{"formula": "SrTaNO2", "sg": "Ima2", "xc": "SCAN+rVV10", "mean electron mass [m_e]": 0.47}
{"formula": "MnNa2TeO6", "sg": "R3", "case": "NSP calculation", "xc": "LAK", "remark": "doubtful: it includes the strain energy of another functional's geometry", "energy relative to the ferromagnetic start [meV per Mn atom]": 2817}
{"formula": "CaMgOS", "sg": "P63mc", "xc": "DFT-PBEsol", "hole mass (harmonic mean over directions) [m_e]": 0.692, "shear modulus (Hill average) [GPa]": 36.10, "Young's modulus (Hill average) [GPa]": 92.89, "elastic constant C11 [GPa]": 120.8, "elastic constant C12 [GPa]": 49.25}
{"formula": "Ga5As2Bi3", "sg": "I-4m2", "xc": "r2SCAN-L", "remark": "doubtful: it includes the strain energy of another functional's geometry", "energy of formation [eV/atom]": -0.1}
{"formula": "TiHfSe3Te", "sg": "Cm", "xc": "r2SCAN-L", "density of states within about 0.2 eV of the Fermi level [states/eV per atom]": 0.223}
{"formula": "Sn3Al5", "sg": "P4/mmm", "xc": "WC", "theoretical band gap [eV]": 0.0}
{"formula": "AlInO3", "sg": "R3c", "case": "-1.5% (0001) biaxial strain, out-of-plane dimension fixed", "xc": "DFT-PBEsol", "lowest optical phonon at the zone centre (negative if imaginary) [cm⁻¹]": 148.2, "mean electronic relative permittivity": 4.193, "long-wavelength refractive index (mean over directions)": 2.048, "birefringence (extraordinary less ordinary index)": -0.060}
{"formula": "CdBe2Se3", "sg": "Cc", "xc": "DFT-PBEsol", "mean electron mass [m_e]": 0.19}
{"formula": "Zn3Hg2SnSe6", "sg": "C2", "xc": "DFT-PBEsol", "density of states within about 0.4 eV of the Fermi level [states/eV per atom]": 0.165}
{"formula": "MnNi4", "sg": "I4/m", "xc": "DFT (LDA)", "remark": "doubtful", "lowest optical phonon at the zone centre (negative if imaginary) [cm⁻¹]": 213.6}
{"formula": "Pb4SSe2Te", "sg": "I-42m", "xc": "DFT (LDA)", "energy of formation [eV/atom]": -0.2}
{"formula": "A15 Ti3Ir", "sg": "Pm-3n", "case": "-1% uniaxial strain along [001]", "xc": "DFT-HSE06", "density of states within about 0.2 eV of the Fermi level [states/eV per atom]": 0.787, "energy relative to the unstrained cell [meV/atom]": -0.781, "uniaxial stress, positive in tension [GPa]": 1.260}
{"formula": "VSn3Se3Te5", "sg": "P3m1", "xc": "r2SCAN+rVV10", "volume [Å³/atom]": 28}
{"formula": "GaMnNi2", "sg": "I4/mmm", "case": "pressurized to 15 GPa", "xc": "DFT-PBEsol", "change in volume [%]": -6.703}
{"formula": "BiKN2", "sg": "Fd-3m", "xc": "DFT-HSE06", "theoretical band gap [eV]": 0.0}
{"formula": "carbon dioxide phase III", "case": "under biaxial strain of +1.5% in the (010) plane", "xc": "rVV10", "theoretical smallest direct gap [eV]": 6.762}
{"formula": "Zn3Sn", "sg": "Pm-3m", "case": "constrained to the SnNi3 lattice", "xc": "OFR2", "density of states within about 0.2 eV of the Fermi level [states/eV per atom]": 0.224, "mean Fermi velocity [10⁵ m/s]": 17.36}
{"formula": "CoNbTaTi", "sg": "F-43m", "xc": "DFT-PBEsol", "volume [Å³/atom]": 15}
{"formula": "Ir4MgZnHf2", "sg": "I4/mmm", "xc": "MS1", "theoretical band gap [eV]": 0.0}
{"formula": "Hf2InTe4", "sg": "P2/m", "xc": "MACE-MPA-0 (machine-learned potential)", "lowest optical phonon at the zone centre (negative if imaginary) [cm⁻¹]": 32.34}
{"formula": "Ti3GeO", "sg": "Pm-3m", "xc": "MS-B86bl", "remark": "doubtful", "net moment [μB/atom]": 0.6}
{"formula": "InGa3N2As2", "sg": "Pm", "xc": "RPA@r2SCAN", "energy of formation [eV/atom]": -0.2}
{"formula": "Cu6Ag6RuCo3", "sg": "Pm", "case": "uniaxial [100] strain of -0.5%", "xc": "DFT-PBEsol", "volume [Å³/atom]": 13}
{"formula": "ZrNi2Si2", "sg": "I4/mmm", "case": "+1% biaxial strain in the (001) plane", "xc": "DFT-PBEsol", "density of states within about 0.2 eV of the Fermi level [states/eV per atom]": 0.560, "energy relative to the unstrained cell [meV/atom]": 1.840, "mean in-plane stress, positive in tension [GPa]": 2.316}